Crystal, Symmetry, Functional, Result
hexagonal ScAuIn, P-62c, r2SCAN, Au–In nearest-neighbor distance 2.78 Å; Sc–Au nearest-neighbor distance 2.91 Å
trigonal Cs2NaMnI6, P-3m1, r2SCAN+U+rVV10, Mn–I nearest-neighbor distance 2.86 Å; Na–I nearest-neighbor distance 3.08 Å; Cs–I nearest-neighbor distance 4.02 Å
Cs2AcNp2O7, P21, r2SCAN+U, Np–O nearest-neighbor distance 1.95 Å; Ac–O nearest-neighbor distance 2.60 Å; Cs–O nearest-neighbor distance 2.99 Å
Na2Cu2USe4, C2/m, r2SCAN, Cu–Se nearest-neighbor distance 2.44 Å; U–Se nearest-neighbor distance 2.83 Å; Na–Se nearest-neighbor distance 3.01 Å
Hg2SiSe4, I-4, r2SCAN+rVV10, Si–Se nearest-neighbor distance 2.29 Å; Hg–Se nearest-neighbor distance 2.67 Å
Rb2CaNiBr6, Fm-3m, r2SCAN+U+rVV10, Ni–Br nearest-neighbor distance 2.55 Å; Ca–Br nearest-neighbor distance 2.82 Å; Rb–Br nearest-neighbor distance 3.80 Å
trigonal AcGaIrO6, P312, r2SCAN, Ir–O nearest-neighbor distance 1.93 Å; Ga–O nearest-neighbor distance 1.98 Å; Ac–O nearest-neighbor distance 2.52 Å
monoclinic Sn3BrF5, P2_1/c, r2SCAN, Sn–F nearest-neighbor distance 2.11 Å; Sn–Br nearest-neighbor distance 3.24 Å
body-centered cubic Sn, -, r2SCAN, nearest-neighbour Sn–Sn distance 3.27 Å
orthorhombic In2VF4, Pbam, r2SCAN+U, V–F nearest-neighbor distance 2.07 Å; In–F nearest-neighbor distance 2.42 Å
trigonal CaCuMgF6, P-31c, r2SCAN, Mg–F nearest-neighbor distance 1.98 Å; Cu–F nearest-neighbor distance 2.02 Å; Ca–F nearest-neighbor distance 2.28 Å
orthorhombic Nb2NiRh3, Cmmm, r2SCAN, Nb–Rh nearest-neighbor distance 2.62 Å; Nb–Ni nearest-neighbor distance 2.68 Å
Ba3CaSb2, Immm, r2SCAN+rVV10, Ca–Sb nearest-neighbor distance 3.48 Å; Ba–Sb nearest-neighbor distance 3.52 Å
orthorhombic Zr8FeRh3, C222, r2SCAN, Fe–Rh nearest-neighbor distance 2.77 Å; nearest-neighbour Rh–Rh distance 2.77 Å; Zr–Rh nearest-neighbor distance 2.79 Å; Zr–Fe nearest-neighbor distance 2.80 Å
monoclinic LiInAs2O7, C2, r2SCAN, As–O nearest-neighbor distance 1.66 Å; In–O nearest-neighbor distance 2.10 Å; Li–O nearest-neighbor distance 2.13 Å
orthorhombic SrLaMnO4, Cmcm, r2SCAN+U, Mn–O nearest-neighbor distance 1.92 Å; La–O nearest-neighbor distance 2.34 Å; Sr–O nearest-neighbor distance 2.44 Å